Computed values

Formula, System, Method, Remark, Result
"H-terminated Si(100)-(2×1), one H per surface dimer atom", "reaction Si-H* + Ru(cymene)(chd) → Si-Ru(chd)(cymene·H)* (Ru(cymene)(chd) = (1,3-cyclohexadiene)(p-cymene)ruthenium), supercell area of 1.18 nm²", r2SCAN+rVV10, not checked against measurements; the product is barely a minimum, "reaction energy to the adsorbed products, relative to the separated reactants 0.32 eV"
[Ru(C2H2N3)(H2O)5]⁺ in aqueous solution, "octahedral, singlet, ligand bound by 1 ring N; ligand, in any protonation state: 1,2,4-triazole", B3LYP-D4/C-PCM with 12 explicit outer waters, -, average distance between Ru and the coordinating ring N of the ligand 2.035 Å; average Ru–Ow bond distance 2.164 Å; number of hydrogen bonds accepted from the solute by outer-shell water molecules 10; number of H-bonds accepted from outer-shell waters 8
a-HfO2/a-SiO2 interface with a nearby oxygen vacancy, "1.2 Å into the amorphous HfO2 from interface 1, total charge 0, reaction: the O vacancy + H2 → 2 H on its cations", DFT (r2SCAN), one path at one site in one model; the H2 is bound to the site; only H's modes are counted; not checked against measurements, "ZPE correction to the forward barrier (H) -0.054 eV; ZPE(TS) − ZPE(initial state), D isotope -0.038 eV; ΔE_ZPE,rev (H) -0.066 eV; zero-point correction to the reverse barrier with deuterium -0.047 eV; zero-point energy correction to the reaction energy, with hydrogen 0.012 eV; reaction ZPE change, products minus reactants, with D 0.009 eV"
amorphous form of InGaZnO4, "O atom (bonded to 2 In and 2 Zn; 3.23 Å from the defect) at interstitial H (charge -1; as a hydroxyl; nearest metals Ga at 2.4 Å, In at 2.5 Å, In at 2.7 Å, In at 2.9 Å and In at 3.1 Å)", DFT (r2SCAN), "such values missed their lab check; a learned potential made the glass; metals trap two of the electrons, and in HSE06 such forms are almost never as stable as charge +1; includes a lasting rearrangement of the glass; the sign means little, as η is near 1", ¹⁷O NMR quadrupolar coupling parameter C_Q -1.00 MHz; EFG tensor asymmetry 0.94
substitutional N on the O site in amorphous In-Zn-O (In:Zn = 2:1), "on a fourfold-coordinated O site with In (2.11, 2.14, 2.16 Å) and Zn (2.39 Å) neighbors in the pristine host", HSE06 (relaxed in HSE06), "a learned potential made the glass; not checked against measurements, and a related check on crystals missed; the RPA puts such levels lower in energy; one site in one model", (1+/1-) transition level below the conduction band 0.07 eV
gas-phase reaction Si(OMe)3(OiPr) → Si(OH)(OMe)3 + propene, -, transition-state theory on ωB97M(2)//PBE0-D3(BJ), not checked against measurements, log10 k_uni (s⁻¹) in the high-pressure limit at 200 °C -14.3; log10 k_uni (s⁻¹) in the high-pressure limit at 300 °C -9.4; log10 k_uni (s⁻¹) in the high-pressure limit at 400 °C -5.9
atomic N adsorbed on bare rutile TiO2(110), "coverage 0.87 per nm², reacted: NO (with O from the surface, on Ti)", RPBE-D3//r2SCAN+rVV10, not checked against measurements; depends on the slab's thickness; other products may be lower, reactive adsorption energy from the gas (negative if exothermic) -1.70 eV
gas-phase dissociation CH2NHMe⁺ → MeN=CH2⁺ + H, parent molecule: methylaminomethyl radical, ωB97M-V//ωB97X-D3(BJ), not checked against measurements, dissociation energy at 0 K 4.68 eV
"amorphous mixed oxide of indium, gallium and zinc in the atomic proportions 4:2:3", "In atom (neighbours O at 2.08, 2.12, 2.13, 2.24 and 2.25 Å; nearest metal Ga at 3.19 Å; 2.34 Å from the defect) at an O vacancy (charge +2; the missing O was bonded to 2 In and 1 Ga; nearest metals In at 2.3 Å, In at 2.3 Å, Ga at 2.4 Å, Zn at 2.6 Å and Zn at 3.4 Å)", LAK on r2SCAN geometries, "such values missed their lab check, which had only other elements; a learned potential made the glass", ¹¹⁵In quadrupole coupling C_Q (eQV_zz/h) -222 MHz; EFG tensor asymmetry 0.78
bare W(110), "MoCl5 adsorbed on a full inhibitor layer of butyltrihydroxysilane (bound by Si(nBu)(OH)3 → SiC4H11O3* + ½ H2; 5.4 per nm²), less one molecule per cell,, 1.48 nm² cell", rev-vdW-DF2//r2SCAN+rVV10, "not checked against measurements; includes a rearrangement of the surface; the adsorbed precursor is ionized, so this holds only at about one per cell; the reference layer relaxed to a lower form", molecular adsorption energy (negative if bound) -2.09 eV
reaction Co(tmeda)Cl2* + H* → Co(tmeda)Cl* + HCl* on Co/Si-terminated CoSi(100), tmeda: tetramethylethylenediamine, harmonic transition-state theory on r2SCAN+rVV10//rev-vdW-DF2, "the same calculation in rev-vdW-DF2 missed its lab check on barriers; the energy of spin polarization is rev-vdW-DF2's; the barrier may be far too high, as the path may not begin at the reactant's lowest pose; probably too high; only an estimate, as no saddle converged; the slab's lower magnetic state isn't used", "base-10 logarithm of the per-site forward rate constant in s⁻¹ at 200 °C and unit coverages -2.9; base-10 logarithm of the per-site forward rate constant in s⁻¹ at 300 °C and unit coverages 0.3; base-10 logarithm of the per-site forward rate constant in s⁻¹ at 400 °C and unit coverages 2.6; log₁₀(k_−1/s⁻¹), reverse step, per site with θ = 1 for each reacting adsorbate, T = 300 °C 10.1"
polar Pca2₁ phase of HfO2 with 18.8 cat.% Yb and compensating vacancies on 4.69% of O sites, "zero stress, single Hf26Yb6O61 SQS, single domain, axis 1 ∥ long axis, axis 3 ∥ P (fluorite reference)", r2SCAN+rVV10, not checked against measurements; the polar phase is strongly distorted; a more distorted form of the stress-free polar phase is lower, "d33 0.9 pm/V; d31 5.1 pm/V; d32 -2.0 pm/V; d15 9.2 pm/V; d24 16.5 pm/V; effective d33,f of a film clamped by its substrate, along c 1.41 pm/V"
gas-phase dissociative ionization e⁻ + Zn(SiMe3)2 → Zn(SiMe3) + SiMe3⁺ + 2 e⁻, -, ωB97M-V//ωB97X-D3(BJ), not checked against measurements, thermochemical threshold at 0 K 8.82 eV
NH2NH* → NH2N* + H* on Ru(10-15), -, harmonic transition-state theory on rev-vdW-DF2, this method missed its lab check on barriers, "log10 kf(200 °C) in s⁻¹ 4.0; log10 kf(300 °C) in s⁻¹ 5.9; log10 kf(400 °C) in s⁻¹ 7.2; log₁₀(k_−1/s⁻¹), reverse step, per site with θ = 1 for each reacting adsorbate, T = 300 °C 2.8"
CH3C(CH3)N(ads) → CH3C(CH2)N(ads) + H(ads) on NiSi(111) with mixed Ni/Si termination, -, RPBE//rev-vdW-DF2, not checked against measurements, energy of reaction with all species adsorbed separately -0.39 eV
Zn atom dissolved interstitially in amorphous SiO2, "charge: 0, configurational average over supercells", r2SCAN+rVV10 on r2SCAN geometries, not checked against measurements; a learned potential made the glass, Em for migration 10 Å away from the lowest-energy site 1.03 eV
wurtzite GaN containing 16.7 at.% lanthanum relative to total cations, "(0001) layer biaxially strained by +2%, one Ga40La8N48 quasirandom cell, no configurational averaging", DFT (PBEsol), the same calculation in r2SCAN+rVV10 missed its lab check, "basal-plane high-frequency permittivity ε∞,11, 3 ∥ c 6.98; ε∞ (E ∥ c) 6.95"
"dried amorphous SiO2, with strained, exposed Si and 1.4 free OH per nm²", "C atom (bonded to H, N and C) of intact adsorbed pyrrole, coverage 0.69 per nm²", HSE06 ΔSCF on r2SCAN+rVV10 geometries, "not checked against measurements; one small patch, and a learned potential made the glass; the surface is metastable, as it has a lower form; less sure, as electrons probably drifted into a level that the hole pulls down", "core-level C 1s binding-energy shift (relative to C bonded to H, N and C in gaseous pyrrole) 2.06 eV"
diffusion of the interstitial N along the Σ5 (310)[001] symmetric tilt grain boundary in L12 Al3Sc, -, DFT (PBEsol), not checked against measurements, "defect segregation energy, E_seg, from the Al3Sc bulk to the boundary (negative for attraction) -1.01 eV"
aqueous equilibrium [VO(OH)3] + Cl⁻ + H2O + H⁺ ⇌ [VO2Cl(H2O)3], -, ωB97M-V/SMD//B3LYP-D4 with 12 explicit outer waters, "not checked against measurements, and ωB97M-V/SMD's mean absolute error on binding constants is 1.8 log units", decimal logarithm of the equilibrium constant K at 25 °C -2.6; ΔG° of reaction at 25 °C 14.7 kJ mol⁻¹
Hf0.5Zr0.5O2 (orthorhombic) between TiN(111) contacts, O atom (bonded to 2 Zr at 2.14 to 2.37 Å and 2 Hf at 2.14 to 2.15 Å; 3.3 Å from the defect's centre; 3.9 Å into the orthorhombic Hf0.5Zr0.5O2 from the electrode's outer plane that the polarization points away from) at N on O's site (1.4 Å outside the electrode's outer plane that the polarization points away from) in a stack, DFT (r2SCAN), one small model of the interface; the stack's own moments are left out, net atomic charge of O from Bader analysis of the ground state -1.37 e; screening charge (electrons gained) on the core-hole atom in bands within roughly 1 eV of EF 0.00
neutral H atom interacting with a neutral Sn atom in vacuum, "energies in the center-of-mass system, collision at zero impact parameter, lowest state found", scalar-relativistic ωB97M-V, not checked against measurements, minimum interatomic separation R_min in a collision at 1 eV 1.231 Å; minimum interatomic separation R_min in a collision at 3 eV 1.149 Å; minimum interatomic separation R_min in a collision at 10 eV 0.981 Å; minimum interatomic separation R_min in a collision at 30 eV 0.767 Å; minimum interatomic separation R_min in a collision at 100 eV 0.527 Å; minimum interatomic separation R_min in a collision at 300 eV 0.3547 Å
the gas-phase dissociative electron attachment e⁻ + RhH(PF3) → Rh(PF3)⁻ + H, -, CCSD(T)//ωB97X-D3(BJ), not checked against measurements, thermochemical threshold at 0 K 1.33 eV
"ZrO2 + 12.5 at.% Y + 12.5 at.% Ta (cation basis), orthorhombic Pbca, antipolar", "fully relaxed Zr24Y4Ta4O64 supercell, one special quasi-random structure", DFT (LDA), not checked against measurements, shortest pseudocubic lattice parameter 4.999 Å; intermediate axis length of the pseudocubic unit cell 5.046 Å; longest pseudocubic lattice parameter 5.213 Å